Computed values

formula & system & method & remark & E$_{ads}$ before reaction (negative = bound) [eV] & energy of the separated products relative to the separated reactants [eV] & relative energy of the adsorbed product state before desorption (separated reactants = 0) [eV] & volatile by-product desorption energy [eV] \\
\hline
α-cristobalite SiO2(101) with 4.9 single silanols per nm² & reaction O-AlH2(NEtMe2)* + H2O → O-AlH(OH)(NEtMe2)* + H2 (co-reactant's ligand exchange; following O-H* + AlH3(NEtMe2) → O-AlH2(NEtMe2)* + H2; the grafted Al is bonded to one O of the surface), 1.63 nm² cell & RPBE//r²SCAN+rVV10 & not checked against measurements & -0.39 & -1.23 & -1.22 & 0.00 \\